| Compound | Space group | Case | Method | Remark | Result | measured |
|---|---|---|---|---|---|---|
| cubic SrCaY4O8 | F-43m | - | MACE-MPA-0 (machine-learned potential) | - | bulk modulus B 107 GPa | - |
| BaTl2Se2O8 | R-3m | - | r2SCAN+rVV10 | - | electron band mass 0.56 m_e | - |
| cubic Hf4B3C | Pm-3m | - | DFT (PBEsol) | - | volume per atom 13 Å³ per atom | - |
| hexagonal LaIrAl | P-62m | - | DFT (r2SCAN) | doubtful: it includes the strain energy of another functional's geometry | E_f -0.9 eV atom⁻¹ | - |
| La4Pd3Rh | P-1 | +2% biaxial strain in the (001) plane | r2SCAN+SOC | - | average DOS within approximately ±0.4 eV of the Fermi level 0.686 states/eV per atom | - |
| tetragonal calcium dihydride | P4/nmm | - | hybrid DFT (HSE06) | - | mass density 1.912 g/cm³; avg. NN distance r_NN 2.267 Å; unit-cell parameter a 3.562 Å; unit-cell parameter c 5.764 Å; average of the 3 shortest interatomic distances from the H site 2.380 Å | CaH2 (distorted PbCl2 type, Pnma): density = 1.9 g/cm³ |
| CaIrO3-type Ga2O3 | Cmcm | - | DFT (PBEsol) | - | mass density 6.714 g/cm³; avg. NN distance r_NN 1.961 Å; unit-cell parameter a 2.794 Å; lattice parameter b 9.288 Å; unit-cell parameter c 7.146 Å; shortest interatomic distance involving Ga 1.948 Å | Ga2O3 (α (corundum), R-3c): density = 6.4762 g/cm³ (297 K, X-ray density) |
| trigonal K2LiCrH6 | P-3m1 | - | MS2 | - | largest local spin magnetic moment μ_spin 2.649 μ_B | - |
| orthorhombic TaIr2Co | Amm2 | - | DFT (PBEsol) | - | E_f -0.5 eV atom⁻¹ | - |
| cubic zinc dioxide | Pa-3 | +3% uniaxial strain along [110] | DFT (r2SCAN) | - | volume per atom 10 Å³ per atom | - |
| triclinic ZnSnGePAs | P1 | +2% biaxial strain in the (001) plane | DFT (r2SCAN) | - | total energy per atom referenced to zero strain 7.172 meV per atom; mean in-plane stress (negative in compression) 2.524 GPa | - |
| trigonal Co3CuSn4 | P3m1 | - | r2SCAN+rVV10 | - | largest local spin magnetic moment μ_spin 2.057 μ_B | - |
| GeSi7C2 | Cm | - | hybrid DFT (HSE06) | doubtful | computed lowest direct band-gap energy E_dir 0.812 eV | - |
| 1T-NbS2 | P-3m1 | -1.2% uniaxial strain along [1-100] | rev-vdW-DF2 | - | volume per atom 19 Å³ per atom | - |
| trigonal Cu3LaAs2 | P-3m1 | - | PET-MAD-S 1.6 (machine-learned potential) | - | E_f -0.6 eV atom⁻¹ | - |
| monoclinic BaPbHgO2Cl2 | Cm | - | DFT (r2SCAN) | - | Debye temperature (elastic) 174.4 K | - |
| orthorhombic Pb2SnTi3O9 | Cmmm | - | DFT (r2SCAN) | - | unit-cell parameter a 5.563 Å; lattice parameter b 16.69 Å; unit-cell parameter c 3.933 Å; mass density 7.466 g/cm³; avg. NN distance r_NN 2.127 Å | - |
| rhombohedral In2Si5 | R-3m | - | PET-OMat-S (machine-learned potential) | - | volume per atom 20 Å³ per atom | - |
| GaAlPAs | Pmm2 | - | DFT (LDA) | - | static ε_r 12 | - |
| hexagonal YMn3Ni2 | P6/mmm | - | v2-sregTM | not the ground state | magnetization M 0.8 μ_B/atom | - |
| rhombohedral CaAlSbS | R3m | - | DFT (r2SCAN) | - | mass density 2.996 g/cm³; avg. NN distance r_NN 2.514 Å; unit-cell parameter a 4.423 Å; unit-cell parameter c 21.68 Å; average of the 4 shortest interatomic distances from the Ca site 2.811 Å | - |
| rhombohedral ordered Sn0.25Ge0.75 | R3m | at 1.5 GPa | DFT (PBEsol) | - | average DOS within approximately ±0.2 eV of the Fermi level 0.058 states/eV per atom | - |
| hexagonal LuZr8 | P6/mmm | - | v2-sregTM | - | average DOS within approximately ±0.2 eV of the Fermi level 0.699 states/eV per atom | - |
| tetragonal Rh2CoAl3 | P4/mmm | - | DFT (r2SCAN) | - | C13 131.5 GPa; C33 350.9 GPa; C44 132.0 GPa; largest local spin magnetic moment μ_spin 0.665 μ_B; ν_H 0.252; polycrystalline longitudinal sound velocity 6.957 km/s | - |